Computed values

the orthorhombic PtSi(101)/tetragonal CuInSe₂(101) interface was studied in r2SCAN+rVV10 with HSE06 band edges (remark: this method failed a lab check: a barrier's change between two metals on one substrate), where its electron barrier height equals 0.09 eV and its hole barrier height equals 0.65 eV.